bixbyite yttria, Al<sub>Y</sub>–Va<sub>O</sub> center, charge -1, spin 1/2, on the Y site with 6 O at a mean 2.28 Å, about C1 symmetry, nucleus: Y with 5 O at 2.24 to 2.36 Å, with the most spin
functional: r2SCAN on HSE06 geometries
remark: hardly checked against measurements for such a metal; the orbital term is left out, and may be large; the isotropic part lacks core polarization
isotropic part of the ⁸⁹Y hyperfine tensor: -18.7 MHz
Y-89 axial HFCC b (A∥ = a<sub>iso</sub> + 2b): -4.20 MHz